First-principles data

TiN (100), bare, reaction Ru(tmm)(CO)3 → Ru(tmm)(CO)2* + CO* (Ru(tmm)(CO)3 = tricarbonyl(trimethylenemethane)ruthenium) at a full inhibitor layer of butanal (bound by butanal → C4H7O* + ½ H2; 5.6 per nm²), 1.78 nm² periodic slab, gas held at 10 Pa | transition-state theory on optB88-vdW//r²SCAN+rVV10 (remark: not checked against measurements; a higher saddle may lie on the way; from a constrained structure, not a true saddle; the inhibitors move aside, over an unknown barrier; with estimated vibrations) | log10 of the back-reaction rate constant in s⁻¹ at 250 °C 0.6
bare Ru(0001), reaction Ti(NMe2)4 → C8H23N4Ti* + H* (by C-H scission; Ti(NMe2)4 = tetrakis(dimethylamido)titanium) at a full inhibitor layer of acetic acid (bound by AcOH → C2H3O2* + ½ H2; 7.6 per nm²), less one molecule per cell,, 1.57 nm² cell, gas at 10 Pa | transition-state theory on rev-vdW-DF2//r²SCAN+rVV10 (remark: not checked against measurements; a product has no bond to the surface, and might desorb; with estimated vibrations) | log10 of the back-reaction rate constant in s⁻¹ at 250 °C 7.4
clean (110) facet of W, reaction Mo(NtBu)2(NMe2)2 → Mo(NtBu)2(NMe2)* + NMe2* (Mo(NtBu)2(NMe2)2 = bis(tert-butylimido)bis(dimethylamido)molybdenum) at a full inhibitor layer of 3-hexyne (bound by hexyne → C6H9* + ½ H2; 3.4 per nm²), less one molecule per cell,, 1.48 nm² periodic slab, gas held at 10 Pa | transition-state theory on r²SCAN+rVV10 (remark: not checked against measurements; a higher saddle may lie on the way; a product has no bond to the surface, and might desorb; other bonds change too; the inhibitors move aside, over an unknown barrier; with estimated vibrations) | log10 of the back-reaction rate constant in s⁻¹ at 250 °C -18.3
a-Al2O3 (F coverage: 7.2 nm⁻²), reaction MoO2Cl2 → MoO2Cl* + Cl* at a full inhibitor layer of aniline (bound by aniline → aniline*; 0.9 per nm²), 1.11 nm² periodic slab, gas held at 10 Pa | transition-state theory on rev-vdW-DF2//r²SCAN+rVV10 (remark: not checked against measurements; from a constrained structure, not a true saddle; in the adsorbed product the ligand only bridges to the surface; one patch of a glass that a learned potential made; the constraint may raise the top; the slab has a lower form; with estimated vibrations) | log10 of the back-reaction rate constant in s⁻¹ at 400 °C 11.2
bare Mo(110), reaction C4H10N* → C4H9* + HN* at a full inhibitor layer of butylamine (bound by BuNH2 → C4H10N* + ½ H2; 5.9 per nm²), 1.54 nm² cell | transition-state theory on rev-vdW-DF2//r²SCAN+rVV10 (remark: r2SCAN+rVV10 missed its lab check on layers' densities and losses; the products may lie far above their lowest places; with estimated vibrations) | log10 of the back-reaction rate constant in s⁻¹ at 250 °C -0.9
clean (111) facet of Cu, reaction Ru(EtCp)2 → C14H17Ru* + H* (by C-H scission; Ru(EtCp)2 = bis(ethylcyclopentadienyl)ruthenium) at a full inhibitor layer of 2,2,6,6-tetramethyl-3,5-heptanedione (enol) (bound by Hthd → C11H19O2* + ½ H2; 1.3 per nm²), less one molecule per cell,, 1.48 nm² periodic slab, gas held at 10 Pa | transition-state theory on optB88-vdW//r²SCAN+rVV10 (remark: not checked against measurements; an unconfirmed saddle; no path to this product was searched; the inhibitors move aside, over an unknown barrier; with estimated vibrations) | log10 of the back-reaction rate constant in s⁻¹ at 250 °C 1.7
bare a-HfO2, reaction Hf(NEtMe)4 → Hf(NEtMe)3* + NEtMe* (Hf(NEtMe)4 = tetrakis(ethylmethylamido)hafnium), 1.19 nm² periodic slab, gas held at 10 Pa | transition-state theory on optB88-vdW//r²SCAN+rVV10 (remark: r2SCAN+rVV10 missed its lab check on sticking probabilities; crowded by its periodic images; one patch of a glass that a learned potential made) | log10 of the back-reaction rate constant in s⁻¹ at 250 °C 1.1 | log10 of the reaction probability at 250 °C 0.0
amorphous SiO2 with a methylated surface, used as a model of SiOCH, having 2.8 Si-CH3 and 1.4 OH per square nanometer, reaction O-H* + MoCl5 → O-MoCl4* + HCl at a full inhibitor layer of bis(dimethylamino)dimethylsilane (bound by SiMe2(NMe2)2 + H* → SiC4H12N* + C2H7N; 0.7 per nm²), 1.45 nm² periodic slab, gas held at 10 Pa | transition-state theory on HSE06-D3(BJ)//r²SCAN+rVV10 (remark: not checked against measurements; its electronic state is in doubt; one patch of a glass that a learned potential made; the slab may have a lower form; with estimated vibrations) | log10 of the back-reaction rate constant in s⁻¹ at 400 °C 3.6 | log10 of the reaction probability at 400 °C -17.2